r2SCAN+rVV10 gives single Ru atom on freestanding monolayer 1H-WSe₂ with a V_W defect (remark: not checked against measurements; the saddle is unconfirmed; a trap on the path costs more to leave; from below, a trap on the path costs more to leave; leaving the opening costs more) a top-to-bottom penetration barrier (Eb) from the as-landed adsorbed state of 0.37 eV and a permeation barrier through the sheet from the lower side, relative to the adsorption site where the atom lands of 0.37 eV. r2SCAN+rVV10 gives lone scandium atom on a free-standing one-layer GaS membrane with one missing S atom in the top face (remark: not checked against measurements; a trap on the path costs more to leave; from below, a trap on the path costs more to leave; leaving the opening costs more) a top-to-bottom penetration barrier (Eb) from the as-landed adsorbed state of 1.60 eV and a permeation barrier through the sheet from the lower side, relative to the adsorption site where the atom lands of 0.81 eV. RPBE on r2SCAN+rVV10 geometries predicts that one Pb atom on a perfect, vacancy-free 1T-ZrS₂ ML sheet (freestanding) (remark: not checked against measurements; may not be converged; assumes that the spin changes freely) has a through-sheet diffusion barrier from where the atom lands of 4.27 eV. r2SCAN+rVV10 predicts that Li/1H-MoSe₂ free-standing monolayer with a four-Se vacancy cluster made of two adjacent empty columns (one Li atom) (remark: not checked against measurements; assumes that the spin changes freely) has a through-sheet diffusion barrier from where the atom lands of 1.30 eV.